Calculated properties

Compound & Symmetry & Method & Average QTAIM atomic volume of Ag [Å^3] & Average QTAIM atomic volume of Ba [Å^3] & Average QTAIM atomic volume of F [Å^3] \\
\hline
BaAg$_2$F$_6$ & C2/c & r²SCAN & 17.4 & 24.8 & 15.5 \\